- CuAsTe(100) surface (C2/m): the study of adsorption in HSE06+D4 (starting from r2SCAN+rVV10's structures) energy change on hydrogen adsorption using the HSE06 hybrid functional with Grimme's D4 dispersion 0.58 eV, energy change on chlorine adsorption using the HSE06 hybrid functional with Grimme's D4 dispersion 0.05 eV, hydrogen adsorption energy minus chlorine adsorption energy using HSE06 with the D4 dispersion correction 0.54 eV
- Ti5NbC3 (C2/m), (100) surface: the study of adsorption in HSE06+D4 (starting from r2SCAN's structures) energy change on hydrogen adsorption using the HSE06 hybrid functional with Grimme's D4 dispersion -1.66 eV, energy change on nitrogen adsorption using the HSE06 hybrid functional with Grimme's D4 dispersion -2.89 eV, hydrogen adsorption energy minus nitrogen adsorption energy using HSE06 with the D4 dispersion correction 1.221 eV